formula; space group; case; method; remark; result
Ca2MgAl3; R-3m; In substituting for Al, 1 in 24; PBEsol; -; electronic DOS in a window of about ±0.4 eV centered on the Fermi energy 0.559 states/eV per atom
Mn7FeAl8; Cmmm; middle pair; PBEsol; -; d_min(Fe–Fe) 4.028 Å
Sc7As2Te2; Imm2; neutral interstitial Te, 33-atom supercell, referenced to the pure elements; HSE06; doubtful: it includes the strain energy of another functional's geometry; defect formation energy -0.33 eV
Pt2Se3; C2/m; neutral interstitial Se, supercell size: 30 atoms; r²SCAN+D3(BJ); -; electronic DOS in a window of about ±0.4 eV centered on the Fermi energy 0.261 states/eV per atom
LaCoPdP2; -; (110)-oriented film, thickness ≈ 8 Å, indexed as {100} in the underlying tetragonal cell; HSE06; -; work function φ 4.05 eV
Ba2SnBi2; P4/mbm; neutral Sn vacancy defect, 30-atom supercell, referenced to the pure elements; r²SCAN+SOC; doubtful: it includes the strain energy of another functional's geometry; defect formation energy 0.18 eV
LaGa2Si2; P-3m1; substitutional As impurity at the Si site, 1 of 18 replaced; r²SCAN+SOC; -; electronic DOS in a window of about ±0.4 eV centered on the Fermi energy 0.355 states/eV per atom
Co3Cu5; R-3m; -; PBEsol; without LO-TO splitting; highest Γ-point phonon frequency 283 cm^-1
hexagonal gallium monotelluride; P63/mmc; substitutional Au impurity at the Ga site, 1 of 16 replaced; rVV10; -; electronic DOS in a window of about ±0.4 eV centered on the Fermi energy 0.153 states/eV per atom
CsKNa2Te2; P-3m1; (10-10) surface, 13.9 Å film; HSE06; -; calculated smallest direct gap 1.978 eV
Zr6CoAs2; P31m; -; r2SCAN; -; "a 7.509 Å; lattice constant c 3.568 Å"
GaAl3SbPAs2; Amm2; -; PBEsol+D3; -; bulk modulus B 72 GPa